First-principles data

Within r2SCAN, MgRhZn (Imma) is found to have a real part of the dielectric constant at a wavelength of 633 nm of -5.6 and an imaginary part of the dielectric function at 633 nm of 13.

La₂YAlO (P4/mmm) was studied in r2SCAN, where its real part of the dielectric constant at a wavelength of 633 nm equals -9.1 and its imaginary part of the dielectric function at 633 nm equals 20.

Sc6CS5 (C2/m) was studied in r2SCAN, where its real part of the dielectric constant at a wavelength of 633 nm equals -0.87 and its imaginary part of the dielectric function at 633 nm equals 3.4.

AsTe (P1̄) was studied in r2SCAN+rVV10, where its real part of the dielectric constant at a wavelength of 633 nm equals 15 and its imaginary part of the dielectric function at 633 nm equals 14.

Within r2SCAN, MgZn₆Ga₂ (Immm) is found to have a real part of the dielectric constant at a wavelength of 633 nm of -41 and an imaginary part of the dielectric function at 633 nm of 25.

Within r2SCAN, SrZnAl₃ (I4̄m2) is found to have a real part of the dielectric constant at a wavelength of 633 nm of 5.0 and an imaginary part of the dielectric function at 633 nm of 30.

Within r2SCAN, Sc₆Sn₂Si (P6̄2m) is found to have a real part of the dielectric constant at a wavelength of 633 nm of 4.7 and an imaginary part of the dielectric function at 633 nm of 19.

Within r2SCAN, La₂NiSn₂ (C2/m) is found to have a real part of the dielectric constant at a wavelength of 633 nm of 4.5 and an imaginary part of the dielectric function at 633 nm of 15.

Cu₆Au₂Al (C2/m) was studied in r2SCAN, where its real part of the dielectric constant at a wavelength of 633 nm equals -15 and its imaginary part of the dielectric function at 633 nm equals 9.5.

BaRh₄As₁₂ (Im3̄) was studied in r2SCAN, where its real part of the dielectric constant at a wavelength of 633 nm equals 20 and its imaginary part of the dielectric function at 633 nm equals 9.2.

Within r2SCAN+rVV10, La₆SbP₂S₃ (C2/m) is found to have a real part of the dielectric constant at a wavelength of 633 nm of 5.7 and an imaginary part of the dielectric function at 633 nm of 2.4.

Cu₃Zn₄Al (C2/m) was studied in r2SCAN, where its real part of the dielectric constant at a wavelength of 633 nm equals -9.3 and its imaginary part of the dielectric function at 633 nm equals 35.

Within r2SCAN, Pd₃Zn (Pmmn) is found to have a real part of the dielectric constant at a wavelength of 633 nm of -7.2 and an imaginary part of the dielectric function at 633 nm of 21.

Within r2SCAN, CaGa₇ (C2/m) is found to have a real part of the dielectric constant at a wavelength of 633 nm of -18 and an imaginary part of the dielectric function at 633 nm of 45.

Sr₂Ni₃PdGe₄ (P4̄m2) was studied in r2SCAN, where its real part of the dielectric constant at a wavelength of 633 nm equals -7.1 and its imaginary part of the dielectric function at 633 nm equals 10.

Within r2SCAN, MgAg6Ge (P4/mmm) is found to have a real part of the dielectric constant at a wavelength of 633 nm of -20 and an imaginary part of the dielectric function at 633 nm of 11.